{"formula": "HfMgSe₃", "sg": "Cmc2₁", "xc": "r2SCAN+rVV10", "remark": "has imaginary modes; without LO-TO splitting", "highest optical phonon frequency at Γ [cm^-1]": 285}
{"formula": "Mg2PdO4", "sg": "Imma", "xc": "r2SCAN", "remark": "without LO-TO splitting", "highest optical phonon frequency at Γ [cm^-1]": 652}
{"formula": "AsBrHg₃Se₄", "sg": "P6₃mc", "xc": "r2SCAN+rVV10", "remark": "without LO-TO splitting", "highest optical phonon frequency at Γ [cm^-1]": 275}
{"formula": "BaOTeZn", "sg": "P6₃mc", "xc": "r2SCAN+rVV10", "remark": "without LO-TO splitting", "highest optical phonon frequency at Γ [cm^-1]": 578}
{"formula": "BeSnN2", "sg": "Pna21", "xc": "r2SCAN", "remark": "without LO-TO splitting", "highest optical phonon frequency at Γ [cm^-1]": 747}
{"formula": "AsBa₂InSe₅", "sg": "Cmc2₁", "xc": "r2SCAN+rVV10", "remark": "has imaginary modes; without LO-TO splitting", "highest optical phonon frequency at Γ [cm^-1]": 247}
{"formula": "CuDy₃GeS₇", "sg": "P6₃", "xc": "r2SCAN", "remark": "without LO-TO splitting", "highest optical phonon frequency at Γ [cm^-1]": 428}
{"formula": "Al₂Ba₃Si₂", "sg": "Immm", "xc": "r2SCAN", "remark": "without LO-TO splitting", "highest optical phonon frequency at Γ [cm^-1]": 368}